First-principles data

intermetallic CaMgPd₂ (P4/mmm) by r2SCAN → volume per atom 18.5 Å³ per atom